Computed values

| Crystal | Space group | Functional | Result |
|---|---|---|---|
| YScAlN3 | Imm2 | DFT-PBEsol | formation energy from the elements -1.59 eV atom⁻¹ |
| ordered Ga0.8Al0.2As | R3m | DFT-PBE | lattice parameter a 4.065 Å; lattice constant c 49.75 Å; density 4.762 g cm⁻³; mean nearest-neighbor separation 2.487 Å |
| TiAl | R-3m | DFT (LDA) | DOS near EF (about ±0.2 eV) 1.028 states/eV per atom; mean magnitude of the group velocity on the Fermi surface 3.099 10⁵ m/s; total-energy difference E − E_P-6m2 65.82 meV per atom |
| ordered ZnSe0.5Te0.5 | R3m | optB88-vdW | volume 27.0 Å³ per atom |